DFT (LDA) run on U2PtC2 in I4/mmm, (110) surface, 9.8 Å film finished: workfunction = 3.04 eV
DFT-PBEsol run on MnFe2Al3, (101)-oriented film, slab thickness ca. 8 Å, Miller indices {310} in the underlying cubic lattice, Ga substitution at the outermost Al positions finished: workfunction = 4.32 eV